Crystal & Symmetry & Functional & Result & experiment \\
\hline
Hf2Sm2O7 pyrochlore & - & r2SCAN & theoretical density 8.62 g/cc; energy above the lowest-energy combination of other phases -39 meV per atom & - \\
W3TeO12 & P1 & r2SCAN & theoretical density 7.16 g/cc; energy above the lowest-energy combination of other phases 15 meV per atom; cohesive energy per atom 5.72 eV per atom & - \\
gadolinium oxytelluride (Gd2O2Te) & I4/mmm, no. 139 & r2SCAN & theoretical density 7.95 g/cc; energy above the lowest-energy combination of other phases -146 meV per atom; cohesive energy per atom 6.39 eV per atom & - \\
Ta2Te3 & C2/m & vdW-DF3-opt2 & theoretical density 9.49 g/cc; energy above the lowest-energy combination of other phases -9 meV per atom; D(EF) 0.47 per eV per atom & - \\
Cs6OBr4 & R-3c, no. 167 & r2SCAN+rVV10 & theoretical density 4.12 g/cc; energy above the lowest-energy combination of other phases 12 meV per atom; cohesive energy per atom 3.05 eV per atom & - \\
potassium bismuth sulfide (KBiS2) & R-3m, no. 166 & r2SCAN & theoretical density 4.76 g/cc; energy above the lowest-energy combination of other phases -69 meV per atom; cohesive energy per atom 3.18 eV per atom & - \\
InYEu & P6_3/mmc, no. 194 & r2SCAN & theoretical density 6.53 g/cc; energy above the lowest-energy combination of other phases 9 meV per atom; cohesive energy per atom 3.38 eV per atom; D(EF) 0.48 per eV per atom & - \\
Nb7FeLi24O32 & R3m, no. 160 & r2SCAN & theoretical density 3.94 g/cc; energy above the lowest-energy combination of other phases 6 meV per atom; cohesive energy per atom 5.32 eV per atom & - \\
BaMg6O17P4 & R-3m, no. 166 & r2SCAN & theoretical density 3.72 g/cc; energy above the lowest-energy combination of other phases 110 meV per atom; cohesive energy per atom 5.45 eV per atom & - \\
GaCuGeS4 & I-4, no. 82 & r2SCAN+rVV10 & theoretical density 3.95 g/cc; energy above the lowest-energy combination of other phases -6 meV per atom; cohesive energy per atom 3.95 eV per atom & GaCuGeS4 (tetragonal): density = 3.88 g/cm³ (calculated from lattice parameters, X-ray) \\
Mn3Co4Al & I4/mmm & r2SCAN+rVV10 & theoretical density 7.86 g/cc; energy above the lowest-energy combination of other phases 38 meV per atom; cohesive energy per atom 4.50 eV per atom; D(EF) 0.50 per eV per atom & - \\
Rh3BaSi2 & Imma, no. 74 & r2SCAN & theoretical density 8.11 g/cc; energy above the lowest-energy combination of other phases -43 meV per atom; cohesive energy per atom 5.49 eV per atom; D(EF) 0.33 per eV per atom & - \\